First-principles data

formula  space group  case  theory  remark  result
ordered In0.125Al0.875N  Cm  Si interstitial defect, an ordered alloy  r2SCAN  this charge state isn't settled  minimum Si–N interatomic distance in charge state 0 1.66 angstrom
boron nitride  F-43m  substitutional Si on the B site  HSE06  this charge state isn't settled  minimum Si–N interatomic distance in charge state +1 1.68 angstrom; off-center distance of the Si dopant, charge state +1 0.00 angstrom; minimum Si–N interatomic distance in charge state -1 1.70 angstrom; off-center distance of the Si dopant, charge state -1 0.22 angstrom
w-aluminum nitride  -  Si interstitial defect  r2SCAN  this charge state isn't settled  minimum Si–N interatomic distance in charge state 0 1.67 angstrom
yttrium aluminum nitride (YAl3N4)  Cm  substitutional Si on the Al site, an ordered alloy, on the 2a site with 4 N neighbours at a mean 1.96 Å  DD-RSH-CAM  -  minimum Si–N interatomic distance in charge state +1 1.78 angstrom; off-center distance of the Si dopant, charge state +1 0.14 angstrom; minimum Si–N interatomic distance in charge state -1 1.80 angstrom; off-center distance of the Si dopant, charge state -1 0.32 angstrom
ordered Sc0.125Al0.875N  Cm  substitutional Si on the Sc site, an ordered alloy  r2SCAN  -  minimum Si–N interatomic distance in charge state +1 1.77 angstrom; off-center distance of the Si dopant, charge state +1 0.06 angstrom; minimum Si–N interatomic distance in charge state 0 1.77 angstrom; off-center distance of the Si dopant, charge state 0 0.06 angstrom
Ta3N5  Cmcm  Si on N's site, on the 8f site with 4 Ta neighbours at a mean 2.12 Å  DD-RSH-CAM  this charge state isn't settled  minimum Si–N interatomic distance in charge state +7 1.73 angstrom; off-center distance of the Si dopant, charge state +7 1.89 angstrom; minimum Si–N interatomic distance in charge state +5 1.69 angstrom; off-center distance of the Si dopant, charge state +5 2.81 angstrom; minimum Si–N interatomic distance in charge state +1 1.84 angstrom; off-center distance of the Si dopant, charge state +1 2.28 angstrom